First-principles data

optB86b-vdW predicts that a neutral arsenic vacancy (V_As) (site 1 of 2) in Al6PAs2Sb3 (Pm) (48-atom simulation cell) (remark: doubtful) has a net spin moment of the cell of 0.246 μB and a largest spin moment on one atom of 0.014 μB. PBEsol predicts that a chlorine dopant on an oxygen site (Cl_O) (next to 1 Se and 1 V) in VSeO4 (P21/c) (with 6.25% chlorine) has a net spin moment of the cell of 5 μB and a largest spin moment on one atom of 0.932 μB. PBE+D3(BJ) gives As substituting for S in Al4Se3S (P3m1) (1 in 4) (remark: doubtful: the moment doesn't fit the electron count, so bands are partly filled on this k-mesh) a net spin moment of the cell of 0.564 μB and a largest spin moment on one atom of 0.119 μB. PBEsol gives a nitrogen dopant on an oxygen site (N_O) (next to 4 Zn) in CdZn2O3 (P63mc) (1-in-18 replacement) (remark: doubtful: the moment doesn't fit the electron count, so bands are partly filled on this k-mesh) a net spin moment of the cell of 0.730 μB and a largest spin moment on one atom of 0.208 μB.